Calculated properties

At the optB88-vdW//rev-vdW-DF2 level, the decomposition of adsorbed Ta(CH3)(NH3)Cl2 to adsorbed Ta(CH3)(NH2)Cl2 and adsorbed H on the nitrogen-terminated (10-11) face of ε-TaN (remark: this method puts whole depositions too far uphill) shows a ΔE of reaction with adsorbates at infinite separation of -1.26 eV.
At the rev-vdW-DF2 level, the reaction AlH(CH3)2* → Al(CH3)2* + H* on Al-terminated γ-TiAl(110) precovered with 8.8 Cl per nm² (1.37 nm² surface supercell) (remark: this method puts whole depositions too far uphill; the surface itself rearranges; the layer rearranges into a lower form than its reference; it may split as it lands; an adsorbed state may be short-lived; the layer has a lower arrangement that the search missed; the search may have missed a lower arrangement of the layer; may include a further rebuilding of the surface; the layer is metastable) shows a ΔE of reaction with adsorbates at infinite separation of -0.14 eV.